formula & symmetry & case & method & result \\
\hline
Ni$_2$SrF$_6$ & P-31m, trigonal & (11-20) surface plane & r2SCAN & surface energy per unit area 0.74 J/m2 \\
NbThSi$_3$ & P6$_3$/mmc, hexagonal & - & the bands' velocities (r2SCAN, with PBEsol's spin-orbit correction) & ω$_p$ (r2SCAN + SOC correction, if any) 3.11 eV \\
Cr3Si-type SnMo$_3$ & - & - & r2SCAN, quasi-harmonic to first order & mean linear thermal expansion coefficient at 300 K from r2SCAN 6.6 ppm/°C; mean linear CTE (300–1000 K, r2SCAN) 7.0 ppm/°C; Grüneisen γ (300 K, r²SCAN) 1.90; isochoric temperature derivative of pressure at 300 K from r2SCAN 4.51 MPa/K \\
GaNi$_3$Sc$_4$ & R-3m, rhombohedral & - & r2SCAN, from the Fermi surface & mean plasma frequency 4.35 eV \\
V$_2$MgO$_5$ & Cmcm, orthorhombic & - & HSE06 & formation enthalpy -2.71 eV/atom \\
SnFeCo$_2$ & Pmn2$_1$, orthorhombic & - & r2SCAN & crystal density 8.91 g cm⁻³; E$_{hull}$ (compound itself excluded from the hull) 249 meV per atom; cohesion energy 4.21 eV/atom; electronic density of states at the Fermi level N(E$_F$) 0.63 per eV per atom \\
potassium hexafluoroaluminate (K$_3$AlF$_6$) & Fm-3m, cubic & (111) surface plane & r2SCAN+rVV10 & ionisation energy 5.97 eV \\
SbAsS$_3$ & Pnma, orthorhombic & (001) surface plane & r2SCAN+rVV10 & ionisation energy 5.70 eV \\
InCrCl6 & C2 & - & HSE06 & computed band gap E$_g$ 4.28 eV \\
Cs3Nb2Cl9 & P63/mmc & - & r2SCAN+rVV10 & crystal density 3.71 g cm⁻³; E$_{hull}$ (compound itself excluded from the hull) -13 meV per atom; cohesion energy 3.99 eV/atom \\
Ga$_5$Zr$_3$ & Cmcm, orthorhombic & (111) surface plane & r2SCAN & surface energy per unit area 1.40 J/m2 \\
Cd4ZnSe5 & R3m & - & derived from AMSET without the carriers' screening of phonons (r2SCAN's bands fitted to HSE06's, with spin-orbit coupling), and from the phonons' Boltzmann equation (r2SCAN) & figure of merit zT at 900 K and optimal electron doping, with κ$_l$ scaled from its 300 K value 0.298 \\
ZnBe3Te4 & P-43m & - & r2SCAN & computed minimum vertical gap between the valence and conduction bands 2.26 eV \\
Al$_3$Nb$_{12}$Ta & Pmmm, orthorhombic & (114) surface plane & r2SCAN & electron work function 3.90 eV \\
Sr2Sc2(B2O5)(BO3)2 & P-1 & - & r2SCAN & computed band gap E$_g$ 5.02 eV \\
YLiS$_2$ & R-3m, rhombohedral & temperature: 300, mass of: Y, mass: 150.4 & Boltzmann equation in r2SCAN, with Y's mass set to 150.4 & mean fractional linewidth ⟨Γ/ω⟩ at T = 300 K from the phonon BTE (r2SCAN, one element assigned a different mass) 12.5 % \\